DFT results

Formula  Space group  Theory  Atomic volume [Å³/atom]
AgTiSnS4  Imma, orthorhombic  r2SCAN  21
YIn2Sn2  Cmcm, orthorhombic  r2SCAN  26
RuRh7  Fm-3m, cubic  r2SCAN  14
Ni2Pd3O8  C2/m, monoclinic  r2SCAN+U  11